## AgNCO in P21/m, Ta substituting for Ag, 1 in 8
r2SCAN results
net spin magnetisation per cell: 2 Bohr magnetons
max. atomic spin moment ms: 0.725 Bohr magnetons